DFT results

Be$_{3}$ZnS$_{3}$Se (P3m1) by PBEsol -> mean electron mass 0.45 electron masses
Cu$_{2}$MgI$_{4}$ (I$\bar{4}$2m) by HSE06 -> mean electron mass 0.25 electron masses
Li$_{2}$Mg$_{2}$TlGaO$_{6}$ (C2) by LAK -> mean electron mass 0.35 electron masses
Al5P4Sb (Imm2) by r2SCAN -> mean electron mass 0.33 electron masses
Mg$_{2}$CdSn$_{2}$Te$_{5}$ (R3m) by r2SCAN -> mean electron mass 0.59 electron masses
FrRbK$_{2}$OCl$_{2}$ (I4mm) by r2SCAN -> mean electron mass 0.42 electron masses
Li2MgBr2Cl2 (Cmmm) by r2SCAN+D3(BJ)-ATM -> mean electron mass 0.34 electron masses
ordered Mg$_{0.25}$Cd$_{0.5}$Zn$_{0.25}$S$_{0.25}$Te$_{0.75}$ (Amm2) by mTASK -> mean electron mass 0.20 electron masses
ordered ZnS$_{0.25}$Se$_{0.5}$Te$_{0.25}$ (R3m) by r2SCAN -> mean electron mass 0.14 electron masses
La$_{3}$YPd$_{4}$O$_{10}$ (Pm) by r2SCAN -> mean electron mass 1.32 electron masses
rhombohedral PtHgF₆ (No. 148) by TASK -> mean electron mass 1.84 electron masses
ordered ScTa$_{0.5}$Nb$_{0.5}$O$_{4}$ (P2) by AM05 -> mean electron mass 1.95 electron masses
Ca$_{2}$AgAlTe$_{4}$ (I$\bar{4}$2m) by PBEsol -> mean electron mass 0.20 electron masses
BaSr2NiSi2O8 (P-3m1) by r2SCAN+rVV10 (remark: doubtful) -> mean electron mass 4.23 electron masses
Ag3Al2GaS6 (P31m) by PBEsol (remark: doubtful) -> mean electron mass 0.37 electron masses
SrGeSb$_{2}$O$_{8}$ (C2/m) by AM05 -> mean electron mass 0.37 electron masses
ordered K$_{3}$CuI$_{0.5}$Br$_{1.5}$ (C2) by r2SCAN -> mean electron mass 0.91 electron masses
BeZn$_{4}$S$_{4}$Te (R3m) by PBEsol (remark: doubtful: the gap is so narrow that the bands may be inverted) -> mean electron mass 0.16 electron masses
ordered Ga$_{0.5}$Al$_{0.5}$As$_{0.75}$Sb$_{0.25}$ (Fmm2) by PBEsol -> mean electron mass 0.13 electron masses
YAgS$_{2}$ (C2/m) by WC -> mean electron mass 0.92 electron masses
K$_{3}$RbMgAs$_{2}$ (R3m) by PBEsol -> mean electron mass 0.18 electron masses
CsLiSeO$_{4}$ (F$\bar{4}$3m) by AM05 -> mean electron mass 0.73 electron masses
ordered Mg$_{0.25}$Cd$_{0.5}$Hg$_{0.25}$Se (Pmm2) by r2SCAN -> mean electron mass 0.11 electron masses
BeZnSi$_{2}$Sb$_{4}$ (I$\bar{4}$) by r2SCAN -> mean electron mass 0.35 electron masses
MgZnGeS4 (I-4) by HSE06 -> mean electron mass 0.30 electron masses
PbCd$_{2}$Te$_{3}$ (Imm2) by LDA -> mean electron mass 0.25 electron masses
ordered Ga$_{0.25}$Al$_{0.75}$P$_{0.75}$Sb$_{0.25}$ (Pmm2) by HSE06 (remark: doubtful) -> mean electron mass 0.29 electron masses
CdBeSe$_{2}$ (I$\bar{4}$2d) by r2SCAN -> mean electron mass 0.18 electron masses
AgInGeTe4 (I-4) by r2SCAN (remark: doubtful) -> mean electron mass 0.71 electron masses
LiScPtSn (F$\bar{4}$3m) by r2SCAN -> mean electron mass 1.66 electron masses
BeCdSSe (Pmm2) by LDA (VWN) -> mean electron mass 0.17 electron masses
Mg$_{4}$SnSe$_{2}$Te$_{3}$ (R3m) by HISS -> mean electron mass 0.23 electron masses